Calculated properties

PBEsol (partly with r2SCAN force constants) + Boltzmann transport (3- and 4-phonon and isotope scattering) gives wurtzite ZnO in P63mc (300 K, relaxation-time approximation) a cutoff phonon mean free path for 10% accumulation of κ_lat of 16 nm, a cutoff phonon mean free path for 50% accumulation of κ_lat of 130 nm and a cutoff phonon mean free path for 90% accumulation of κ_lat of 2000 nm. r2SCAN + Boltzmann transport (3- and 4-phonon and isotope scattering) predicts that cubic AlSb in F-43m (300 K, relaxation-time approximation) has a cutoff phonon mean free path for 10% accumulation of κ_lat of 72 nm, a cutoff phonon mean free path for 50% accumulation of κ_lat of 350 nm and a cutoff phonon mean free path for 90% accumulation of κ_lat of 2600 nm. r2SCAN + Boltzmann transport (3- and 4-phonon and isotope scattering) predicts that wurtzite BeO (300 K, relaxation-time approximation) has a cutoff phonon mean free path for 10% accumulation of κ_lat of 54 nm, a cutoff phonon mean free path for 50% accumulation of κ_lat of 88 nm and a cutoff phonon mean free path for 90% accumulation of κ_lat of 950 nm. HSE06 (partly with r2SCAN force constants) + Boltzmann transport (3- and 4-phonon and isotope scattering) predicts that wurtzite InN in P6_3mc (300 K, relaxation-time approximation) has a cutoff phonon mean free path for 10% accumulation of κ_lat of 60 nm, a cutoff phonon mean free path for 50% accumulation of κ_lat of 300 nm and a cutoff phonon mean free path for 90% accumulation of κ_lat of 3900 nm. HSE06 (partly with r2SCAN force constants) + Boltzmann transport (3- and 4-phonon and isotope scattering) gives zinc-blende GaSb (300 K, relaxation-time approximation) a cutoff phonon mean free path for 10% accumulation of κ_lat of 39 nm, a cutoff phonon mean free path for 50% accumulation of κ_lat of 650 nm and a cutoff phonon mean free path for 90% accumulation of κ_lat of 3500 nm.